DFT results

formula  space group  system  method  remark  E_opt (vertical), electron photoionization to the conduction band from charge -3 [eV]
monoclinic HfO2  P2_1/c, no. 14  B interstitial defect (B_i), net spin moment: 1 μB for charge -2, 0 μB for charge -3, metastable defect configuration for charge -3  HSE06  one charge is never the lowest (negative U); such energies were too low in their lab check  1.94